Relaxed structures from a DFT study of Si on B's site in BN (F-43m)

They can include metastable forms, forms that only their symmetry keeps from distorting, and reference structures, such as a clean host or a free molecule. Many lattices were held, and may come from another functional. Learned potentials proposed many of the starting structures, and made any amorphous part.

A supercell with the defect (107 B, 108 N and 1 Si atoms, net moment 1 μB), relaxed in HSE06:
216
Lattice="0 10.8294 0 -10.8294 0 0 0 0 10.8294" pbc="T T T"
N -4.442 2.629 0.832
N -6.395 4.583 0.832
N -9.929 0.9 0.901
N -6.319 0.897 0.899
N -2.69 0.886 0.9
N -8.128 2.706 0.899
N -0.901 2.706 0.901
N -9.929 4.513 0.901
N -2.702 4.513 0.902
N -8.139 6.334 0.9
N -4.512 6.323 0.902
N -0.901 6.32 0.901
N -9.93 8.126 0.901
N -6.318 8.124 0.901
N -2.705 8.124 0.901
N -8.124 9.925 0.901
N -4.511 9.925 0.901
N -0.899 9.924 0.901
B -7.257 1.767 1.797
B -3.574 1.761 1.804
B -0.002 1.801 1.803
B -9.032 3.612 1.802
Si -5.403 3.621 1.793
B -1.794 3.612 1.803
B -3.577 5.448 1.801
B -0.003 5.416 1.803
B -7.263 5.451 1.804
B -9.033 7.232 1.803
B -5.413 7.231 1.803
B -1.794 7.231 1.803
B -7.224 9.023 1.803
B -3.608 9.022 1.803
B -0.001 9.023 1.803
B -9.031 10.823 1.802
B -5.412 10.822 1.802
B -1.792 10.821 1.803
N -8.135 0.89 2.707
N -4.509 0.897 2.708
N -0.9 0.9 2.708
N -9.928 2.707 2.707
N -2.703 2.706 2.709
N -8.128 4.515 2.709
N -0.901 4.513 2.708
N -9.929 6.32 2.708
N -6.319 6.321 2.709
N -2.692 6.332 2.709
N -8.124 8.125 2.708
N -4.511 8.124 2.708
N -0.899 8.126 2.708
N -9.929 9.925 2.707
N -6.317 9.926 2.707
N -2.704 9.925 2.708
N -6.38 2.644 2.77
N -4.442 4.583 2.785
B -0.001 -0.001 3.612
B -9.031 1.8 3.614
B -5.407 1.767 3.647
B -1.796 1.798 3.616
B -7.257 3.618 3.647
B -0.002 3.612 3.614
B -9.03 5.419 3.617
B -1.792 5.418 3.616
B -7.226 7.229 3.616
B -3.607 7.232 3.616
B -0.001 7.225 3.613
B -9.025 9.024 3.612
B -5.413 9.023 3.614
B -1.8 9.024 3.613
B -7.224 10.823 3.614
B -3.606 10.824 3.617
B -3.574 3.611 3.653
B -5.414 5.451 3.653
N -9.928 0.901 4.513
N -6.318 0.89 4.524
N -2.705 0.901 4.514
N -8.135 2.707 4.524
N -4.509 2.706 4.518
N -0.9 2.706 4.514
N -9.929 4.514 4.514
N -6.319 4.515 4.518
N -2.69 4.514 4.528
N -8.124 6.32 4.514
N -4.51 6.334 4.528
N -0.9 6.32 4.514
N -9.927 8.123 4.513
N -6.318 8.125 4.514
N -2.704 8.125 4.514
N -8.123 9.926 4.513
N -4.511 9.925 4.514
N -0.901 9.927 4.513
B -9.024 0 5.414
B -1.8 -0.001 5.415
B -7.224 1.8 5.421
B -3.606 1.798 5.42
B -0.001 1.802 5.415
B -9.031 3.612 5.421
B -5.412 3.612 5.421
B -1.792 3.611 5.423
B -7.227 5.419 5.42
B -3.607 5.418 5.423
B -0.001 5.416 5.416
B -9.025 7.224 5.415
B -5.413 7.232 5.423
B -1.801 7.223 5.415
B -7.222 9.024 5.415
B -3.609 9.023 5.416
B -0.001 9.024 5.414
B -5.412 10.823 5.421
N -8.123 0.901 6.318
N -4.511 0.9 6.319
N -0.901 0.901 6.317
N -9.929 2.707 6.319
N -6.317 2.707 6.318
N -2.704 2.706 6.319
N -8.124 4.514 6.319
N -4.511 4.513 6.319
N -0.899 4.513 6.32
N -9.927 6.319 6.317
N -6.318 6.32 6.319
N -2.705 6.32 6.32
N -8.123 8.123 6.317
N -4.511 8.126 6.32
N -0.901 8.123 6.317
N -9.927 9.927 6.317
N -6.317 9.925 6.319
N -2.706 9.927 6.317
B -7.222 -0.001 7.22
B -0.001 0 7.22
B -9.025 1.802 7.22
B -5.413 1.801 7.221
B -1.8 1.802 7.22
B -7.224 3.612 7.221
B -3.608 3.611 7.222
B -0.001 3.611 7.22
B -9.026 5.416 7.22
B -5.413 5.416 7.222
B -1.8 5.415 7.222
B -7.223 7.225 7.22
B -3.609 7.224 7.222
B -0.001 7.222 7.221
B -9.024 9.024 7.22
B -5.413 9.023 7.22
B -1.802 9.023 7.221
B -3.609 10.828 7.22
N -9.927 0.901 8.12
N -6.318 0.9 8.119
N -2.705 0.9 8.119
N -8.124 2.706 8.119
N -4.511 2.706 8.12
N -0.899 2.707 8.118
N -9.93 4.513 8.118
N -6.318 4.513 8.12
N -2.705 4.513 8.12
N -8.124 6.32 8.119
N -4.511 6.32 8.12
N -0.902 6.319 8.121
N -9.927 8.123 8.121
N -6.318 8.126 8.118
N -2.706 8.122 8.121
N -8.123 9.927 8.121
N -4.511 9.924 8.118
N -0.901 9.926 8.121
B -9.025 -0.001 9.02
B -1.801 -0.001 9.02
B -7.226 1.798 9.015
B -3.607 1.799 9.012
B -0.001 1.802 9.019
B -9.033 3.611 9.012
B -5.413 3.612 9.013
B -1.794 3.611 9.013
B -7.226 5.418 9.012
B -3.607 5.417 9.015
B -0.003 5.415 9.02
B -9.025 7.223 9.02
B -5.413 7.231 9.013
B -1.802 7.223 9.021
B -7.223 9.023 9.019
B -3.609 9.022 9.02
B -0.001 9.023 9.021
B -5.413 10.821 9.012
N -8.124 0.901 9.924
N -4.51 0.886 9.91
N -0.9 0.9 9.924
N -9.929 2.706 9.924
N -6.319 2.705 9.923
N -2.692 2.706 9.912
N -8.139 4.514 9.91
N -4.512 4.513 9.921
N -0.901 4.513 9.924
N -9.93 6.32 9.924
N -6.319 6.332 9.912
N -2.707 6.318 9.926
N -8.124 8.125 9.924
N -4.511 8.124 9.924
N -0.902 8.122 9.925
N -9.927 9.927 9.925
N -6.318 9.925 9.924
N -2.705 9.924 9.924
B -9.03 1.798 10.825
B -5.414 1.761 10.793
B -1.792 1.799 10.826
B -7.263 3.611 10.793
B -3.577 3.614 10.796
B -0.003 3.611 10.828
B -9.033 5.418 10.826
B -5.411 5.447 10.796
B -1.795 5.417 10.827
B -7.226 7.232 10.826
B -3.607 7.229 10.827
B -0.003 7.224 10.828
B -9.026 9.023 10.828
B -5.413 9.022 10.828
B -1.8 9.022 10.828
B -7.227 10.824 10.825
B -3.607 10.82 10.826
B -0.001 10.828 10.828
